DFT results

crystal & space group & case & method & surface energy γ [J m-2] \\
\hline
CoPd & R-3m & (10-10) surface, 6.1 Å film & DFT-PBEsol & 2.0 \\